DFT results

We ran scalar-relativistic r²SCAN on a two-atom system of uncharged Ne and Hg in free space (classical trajectories on the repulsive branch of the lowest potential curve found, at the stated c.m. energy) (remark: not checked against measurements) and found that its momentum transfer cross-section σ_mt at a collision energy of 100 eV is 3.72 Å², its momentum transfer cross-section σ_mt at a collision energy of 300 eV is 2.21 Å², its momentum transfer cross-section σ_mt at a collision energy of 1000 eV is 1.13 Å² and its momentum transfer cross-section σ_mt at a collision energy of 3000 eV is 0.558 Å².